Calculated properties

Sr2PdAgAl4 (Amm2) by r2SCAN -> L* value 73, a* 3, b* coordinate in CIELAB colour space -3, CIELAB chroma 4
CaCu (R-3m) by r2SCAN+rVV10 -> L* value 87, a* -1, b* coordinate in CIELAB colour space 20, CIELAB chroma 20
Ca₃Ga₉Ge₂ (Immm) by r2SCAN -> L* value 84, a* 2, b* coordinate in CIELAB colour space 1, CIELAB chroma 2
CaPd₂In₅ (Immm) by r2SCAN -> L* value 86, a* -1, b* coordinate in CIELAB colour space 5, CIELAB chroma 5
La₂CuZn₄Si₃ (P4̄m2) by r2SCAN -> L* value 78, a* -1, b* coordinate in CIELAB colour space 0.00, CIELAB chroma 1
Ba₃CaPt₈ (R3m) by r2SCAN -> L* value 82, a* -7, b* coordinate in CIELAB colour space 14, CIELAB chroma 16
Zr₆Pt₇Ga₁₆ (Fm3̄m) by r2SCAN -> L* value 76, a* 3, b* coordinate in CIELAB colour space -2, CIELAB chroma 4
SrPt₃Ge (Cmcm) by r2SCAN -> L* value 78, a* 1, b* coordinate in CIELAB colour space 0.00, CIELAB chroma 1
AuAs4 (P21/c) by r2SCAN -> L* value 72, a* 1, b* coordinate in CIELAB colour space -1, CIELAB chroma 2
La₃Cu₁₁ (Immm) by r2SCAN -> L* value 79, a* 5, b* coordinate in CIELAB colour space 4, CIELAB chroma 6
Y₆PdCu₅ (Cmmm) by r2SCAN -> L* value 70, a* 1, b* coordinate in CIELAB colour space 11, CIELAB chroma 11
PtAu₅Zn₆ (Immm) by r2SCAN -> L* value 85, a* 10, b* coordinate in CIELAB colour space 10, CIELAB chroma 14